| Compound | Case | Theory | Remark | Result |
|---|---|---|---|---|
| electron-induced loss of a singly charged oxygen cation from gas-phase RuO3F leaving neutral RuO2F and 2 free electrons | - | CCSD(T)//ωB97X-D3(BJ) | not checked against measurements; some of this molecule's thresholds have a large triples correction | thermochemical threshold energy at 0 K 16.72 eV |
| splitting of SiI2CH3* into CH3* and SiI2* on the silicon-terminated (021) face of ZrSi2 (c the shortest axis, b the longest) | - | optB88-vdW//rev-vdW-DF2 | the same calculation in rev-vdW-DF2 missed its lab check; only an estimate, as no saddle converged | activation barrier from the adsorbed reactant 1.56 eV |
| one tantalum atom incorporated on the niobium sublattice of NbSi2 at 1.2 Å below the silicon-terminated (10-12) face | - | r²SCAN+rVV10 on rescaled rev-vdW-DF2 geometries | the same calculation in rev-vdW-DF2 missed its lab check on pure metals | substitution energy (Ta taken from solid Ta, Nb returned to solid Nb) 0.26 eV; segregation energy (from the like site 4.1 Å deep, negative if this site is favored) 0.04 eV |
| t-phase Hf0.5Zr0.5O2 (P42/nmc) with 6.25% Be (cation-site basis) and 3.12% compensating O vacancies (O-site basis) | stress-free, one quasi-random Hf15Zr15Be2O62 cell | HSE06 hybrid DFT | not checked against measurements; the tetragonal cell is distorted, and is tetragonal only on average | calculated band gap (counting any defect levels) 5.61 eV |